{"formula": "Fr₂SiS₄", "sg": "C2/m", "xc": "r²SCAN+rVV10", "atomic volume [A^3/atom]": 32.3}
{"formula": "C15H16IN3O5", "sg": "P-1", "xc": "r²SCAN+rVV10", "enthalpy of formation [eV atom⁻¹]": -0.22}
{"formula": "Sc₂Zn₂Al", "sg": "P4/mbm", "xc": "DFT (r2SCAN)", "elastic tensor component C11 [GPa]": 151, "elastic tensor component C12 [GPa]": 34.0, "elastic tensor component C13 [GPa]": 79.3, "elastic tensor component C33 [GPa]": 84.8, "elastic tensor component C44 [GPa]": 75.8, "elastic tensor component C66 [GPa]": 57.2}
{"formula": "Mg₃HfPd₄", "sg": "I4/mmm", "xc": "DFT (r2SCAN)", "unscreened Drude ħω_p [eV]": 5.90, "minimum principal-axis bare plasma energy ħω_p,min [eV]": 5.81, "lowest plasmon excitation energy [eV]": 11.87, "plasmonic quality factor −ε_1/ε_2 at 633 nm": 0.63, "total solar absorptance of an opaque surface [%]": 33, "visible light transmittance of a 10 nm film [%]": 42}
{"formula": "Co₂Ni₅Pd₅", "sg": "C2/m", "xc": "DFT (r2SCAN)", "atomic volume [A^3/atom]": 12.6}
{"formula": "CaMg₂In", "sg": "F-43m", "xc": "DFT (r2SCAN)", "mean ε2 over 800–2500 nm (interband only, no Drude term)": 24}
{"formula": "TlAcS₂", "sg": "R-3m", "xc": "r²SCAN+rVV10", "bulk-to-shear modulus ratio": 2.05, "longitudinal elastic wave velocity (v_l) [km s⁻¹]": 3.27, "transverse elastic wave velocity v_t [km s⁻¹]": 1.78, "mean sound speed [km s⁻¹]": 1.98, "θ_Debye [K]": 188, "minimum phonon thermal conductivity [W m⁻¹ K⁻¹]": 0.39}
{"formula": "Cs₄US₅", "sg": "I4", "xc": "r²SCAN+rVV10 shifted to the HSE06 gap", "n_∞": 2.07, "electronic part of the relative permittivity (ε_el)": 4.31, "refractive index n (λ = 589 nm)": 2.25, "long-wavelength birefringence": 0.130, "birefringence Δn at 589 nm": 0.182, "photon energy hν at the 1 per micron onset of direct absorption [eV]": 2.50}
{"formula": "Sc₂CoGe₃", "sg": "Cm", "xc": "DFT (r2SCAN)", "main component V_zz of the EFG tensor at Co [×10²¹ V/m²]": -2.16, "EFG asymmetry parameter η at the Co site": 0.52, "Co NQCC (absolute value) [MHz]": 21.9, "highest NQR transition frequency for Co [MHz]": 4.56}
{"formula": "Cs₂ZrI₄Cl₂", "sg": "C2/m", "xc": "r²SCAN + spin-orbit coupling", "energy separation of the spin-split valence bands [meV]": 0.00, "valence-band spin-splitting strength α_v [eV Å]": 0.00, "spin splitting Δ_CB [meV]": 0.00, "conduction-band spin-splitting constant α [eV Å]": 0.00}
{"formula": "MoFe₄Ni", "sg": "F-43m", "xc": "hybrid DFT (HSE06)", "computed E_gap [eV]": 0.00}
{"formula": "Rb₂CdP₂O₇", "sg": "P2₁/c", "xc": "DFT (r2SCAN)", "enthalpy of formation [eV atom⁻¹]": -2.32}
{"formula": "RbKCeBr₆", "sg": "P-31c", "xc": "hybrid DFT (HSE06)", "computed minimum direct band gap [eV]": 2.66, "computed band gap in the presence of spin-orbit coupling [eV]": 2.53}
{"formula": "La₂Pd₆SbP", "sg": "Pmmn", "xc": "DFT (r2SCAN)", "average Bader volume of La [Å^3]": 22.4, "average Bader volume of Pd [Å^3]": 20.3, "average Bader volume of Sb [Å^3]": 24.7, "average Bader volume of P [Å^3]": 15.4}
{"formula": "Cd₄TeSe₃", "sg": "R3m", "xc": "r²SCAN+rVV10", "bulk-to-shear modulus ratio": 3.56, "longitudinal elastic wave velocity (v_l) [km s⁻¹]": 3.50, "transverse elastic wave velocity v_t [km s⁻¹]": 1.58, "mean sound speed [km s⁻¹]": 1.78, "θ_Debye [K]": 171, "minimum phonon thermal conductivity [W m⁻¹ K⁻¹]": 0.39}
{"formula": "Cs₂Ag₂BaCl₆", "sg": "C2/m", "xc": "r²SCAN+rVV10", "enthalpy of formation [eV atom⁻¹]": -1.84}
{"formula": "BaSn₅", "sg": "P6/mmm", "xc": "DFT (r2SCAN)", "ε_2^inter(3 eV)": 13, "ε_2^inter(5 eV)": 4.9}
{"formula": "Ir2NbSi", "sg": "Cmcm", "xc": "DFT (r2SCAN)", "CIELAB lightness L*": 80, "a* value": 1, "colour coordinate b*": 2, "C*": 2}
{"formula": "SrCrTeO₆", "sg": "P-31c", "xc": "DFT (r2SCAN)", "2p-projected electron count per O site in the occupied bands": 5.0, "O 2p-band center vs. VBM (occupied states) [eV]": -3.09}
{"formula": "CeMn2Ge2", "sg": "I4/mmm", "xc": "DFT (r2SCAN)", "average Bader volume of Ce [Å^3]": 21.4, "average Bader volume of Mn [Å^3]": 14.3, "average Bader volume of Ge [Å^3]": 22.6}
{"formula": "RbTiSbO₄", "sg": "P2₁/m", "xc": "DFT (r2SCAN)", "average Bader volume of Rb [Å^3]": 25.8, "average Bader volume of Ti [Å^3]": 8.6, "average Bader volume of Sb [Å^3]": 24.0, "average Bader volume of O [Å^3]": 17.9}
{"formula": "AgBiSBr₂", "sg": "Cmcm", "xc": "r²SCAN+rVV10", "modulus of rigidity (G) [GPa]": 17.2, "Young modulus [GPa]": 45.7, "Poisson's ratio σ": 0.33, "volumetric mass density [g/cm³]": 6.54, "B [GPa]": 42.2, "universal anisotropy index A^U": 0.67}
{"formula": "CaAuScTe₃", "sg": "P2₁/m", "xc": "hybrid DFT (HSE06)", "computed E_gap [eV]": 0.53}
{"formula": "Cs₂SrPu₂O₇", "sg": "I4/mmm", "xc": "DFT (r2SCAN)", "enthalpy of formation [eV atom⁻¹]": -2.81}